[CHGNet 0.3.0 (machine-learned potential)] TiSSe, two-dimensional (2D) nanosheet, +3% in-plane uniaxial strain perpendicular to the shortest lattice vector, other dimensions fixed: strain-induced change in total energy = 2.862 meV/atom, in-plane uniaxial stress (+ tensile, − compressive) = 0.838 N/m
[SevenNet-0 (machine-learned potential)] CoAg in P-6m2, -2.4% uniaxial deformation along [1-100]: strain-induced change in total energy = 3.843 meV/atom, σ (uniaxial, tension positive) = -3.436 GPa